First-principles data

With DFT-r2SCAN, we obtain for WMnBa₂O₈ (#82) a volume per atom of 16 Å³/atom.

With DFT-HSE06, we obtain for Hf₄ON (#14) a theoretical energy gap of 0.0 eV.

With r2SCAN+rVV10, we obtain for the point defect V_O[0] in MgBiLiO₄ (#91) a change in net spin moment caused by a single vacancy of 0.00 Bohr magnetons.

Calculations on Al₃CdSiP₅ (#4) with DD-RSH-CAM with spin-orbit coupling yield a theoretical energy gap of 2.7 eV.

With DFT-HSE06, we obtain for IrTi₂O₆ (#136) a theoretical energy gap of 0.9 eV.

With DFT-r2SCAN, we obtain for Y26Ni5Co9Si13I25 (R3) a modulus of elasticity in shear of 13 GPa and a modulus of elasticity of 32 GPa.

Calculations on In₁₅Ag₁₆GdSe₁₆S₁₆ (#3) with r2SCAN+rVV10 (remark: the magnetic order is undecided) yield a maximum local magnetic moment of 6.97 Bohr magnetons, a magnetisation μ0M of 0.05 T and a ferromagnetic stabilization energy relative to the lowest competing magnetic order of 0.0 meV per magnetic atom.

Calculations on Ge₃Se₄ (#12) with r2SCAN+rVV10 yield a formation energy per atom of -0.2 eV/atom.

Calculations on NASICON-type NaSn₂P₃O₁₂ (#148) with DFT-r2SCAN yield a K0 of 62 GPa.

With DFT-r2SCAN, we obtain for Ta₂TiN₅ (#63) a density of 7.97 g/cm³, a ΔE vs. competing phases of 240 meV atom⁻¹, an energy of cohesion of 6.65 eV/atom and a DOS at EF of 0.43 per eV per atom.

With HSEsol, we obtain for Nb₂Cu₂TlRb₃O₂Te₆ (#4) a theoretical direct band gap of 2.10 eV, a theoretical band gap including spin-orbit coupling of 1.94 eV, a density of 5.00 g/cm³ and a ΔE vs. competing phases of 53 meV atom⁻¹.

With DD-RSH-CAM with spin-orbit coupling, we obtain for GeSi3C4 (P63mc) a theoretical energy gap of 3.3 eV.

With DFT-PBEsol, we obtain for CoSrSi (#129) a modulus of elasticity in shear of 31 GPa and a modulus of elasticity of 73 GPa.

With DFT-r2SCAN, we obtain for BiNi₄Sb₃ (#187) a volume per atom of 18 Å³/atom.

Calculations on the point defect Zn_Al in AlIn₃SeS₅ (#144) with r2SCAN, against HSE06's band edges yield an acceptor level above the VBM of 0.98 eV and a distance of the deepest charge transition level from the closer band edge of 0.98 eV.

With r2SCAN+rVV10, we obtain for InAsO₄ (#12) an electron density-of-states effective mass of 0.27 mₑ, a hole density-of-states effective mass of 4.18 mₑ, a minimum CB to CB+1 separation ΔE_min around the CBM of 2.80 eV, a lightest principal electron mass of 0.27 mₑ, an effective electron mass mn* in the direction of largest mass of 0.29 mₑ and an abs(Ec↑ − Ec↓) of 0.00 eV.

Calculations on the (100) face of perovskite RhLaO₃ with HSE06, as a correction to r2SCAN+rVV10 (remark: about 0.5 eV more on a face of like energy) yield a HSE06 ionization potential of 5.28 eV and a HSE06 electron affinity of the most stable surface of 3.12 eV.

Calculations on the (107) surface of Mn2FeAl4Si2 (I4/mmm) (no spin) with DFT-r2SCAN yield a γ_surf of 2.4 J m⁻².

With r2SCAN+rVV10, we obtain for MgCaSe₂ (#227) a formation energy per atom of -1.9 eV/atom.

Calculations on Ru₁₁BrClO₄₇ (#1) with optB86b-vdW yield a magnetic moment per atom of 0.0 Bohr magnetons per atom.

With DFT-HSE06, we obtain for Sc5O3N3 (Cmcm) a theoretical energy gap of 1.9 eV.

Calculations on AlCuSrBaO₃Te (#129) with HSE06+D3 yield a theoretical direct band gap of 1.99 eV, a theoretical band gap including spin-orbit coupling of 1.74 eV, a density of 6.41 g/cm³ and a ΔE vs. competing phases of 69 meV atom⁻¹.

Calculations on MgThN2 (Imma) with DFT-r2SCAN yield a volume per atom of 15 Å³/atom.

With DFT-r2SCAN, we obtain for the (0001) surface of AuHf3N2 (P63/mmc) a γ_surf of 1.9 J m⁻².

Calculations on ordered Sn₀.₅Ge₀.₅Te (#160) with r2SCAN+rVV10 yield a density of 6.28 g/cm³, a ΔE vs. competing phases of 28 meV atom⁻¹ and an energy of cohesion of 3.28 eV/atom.

With r2SCAN+U+rVV10, we obtain for Cs2Y2Ti3O10 (P-1) a modulus of elasticity in shear of 47 GPa and a modulus of elasticity of 116 GPa.

With DFT-r2SCAN, we obtain for La₅BaSb₆ (#12) a K0 of 50 GPa.

With DFT-r2SCAN, we obtain for RhScGe (#189) a magnetic moment per atom of 0.0 Bohr magnetons per atom.

Calculations on the (100) face of AlPt₄Ge₂Si (#4) (slab: large) with the study of adsorption in BEEF-vdW (on RPBE's structures) yield a BEEF-vdW ensemble spread of the H* binding energy of 0.07 eV, a BEEF-vdW ensemble standard deviation of the CO adsorption energy of 0.14 eV and a BEEF-vdW ensemble uncertainty in the adsorption energy difference between H and CO of 0.12 eV.

Calculations on As₁₈H₁₆S₂₂ (#2) with DFT-r2SCAN yield an electronic dielectric permittivity εel (r2SCAN meta-GGA) of 4.53.

With r2SCAN+U, we obtain for Al₄Ga₃MnO₁₂ (#2) a density of 5.12 g/cm³ and a ΔE vs. competing phases of 32 meV atom⁻¹.

Calculations on Zr6AgAu2 (Fmmm) with DFT-PBEsol yield a K0 of 125 GPa.